Computed values

rev-vdW-DF2 run on Al(CH3CH(CH2)CH3) adsorbed on Al-terminated NiAl(100) finished: adsorbate net charge from Bader charge analysis = 0.24 e, work function shift on adsorption at 1 adsorbate per 1.0 nm² = 0.06 eV, highest harmonic vibrational frequency of the adsorbate = 2997 1/cm